Mn₈Ge [I4/mmm] / r²SCAN / ΔE_f -0.04 eV/atom
Li₅InO₄ [Pmmn] / r²SCAN / ΔE_f -1.89 eV/atom
HfMoO5 [Pnma] / r2SCAN+rVV10 / ΔE_f -2.78 eV/atom
Pt₄Ge₅ [Pnma] / r²SCAN / ΔE_f -0.43 eV/atom